1. Co in the symmetric tilt Σ3(111)/[1-10] GB of fcc Ir, 0.77 nm² per solute atom: r²SCAN (remark: not checked against measurements) E(solute at its as-cleaved free-surface site) − E(solute on a substitutional site in bulk Ir) 0.00 eV